First-principles data

Task: estimate the B3LYP-D4/C-PCM with 12 explicit outer waters result for the [Fe(CH₂N₄)(OH)(H₂O)₄]2+ cation in aqueous media (octahedral, sextet, ligand bound by 1 ring N, protonated at ring N; ligand, in any protonation state: tetrazolate).
Answer: average distance between Fe and the coordinating ring N of the ligand 2.180 Å, average Fe–OH bond length 1.869 Å, average Fe–OH₂ bond length 2.087 Å, count of donated hydrogen bonds to outer-sphere water 10 and H-bond count with outer waters (solute as acceptor) 3